DFT results

LDA gives monoclinic SnGeO₂ in No. 7 (remark: doubtful: it includes the strain energy of another functional's geometry) an enthalpy of mixing ΔH_mix from the Pca21 end members GeO and SnO of -8.542 meV per atom.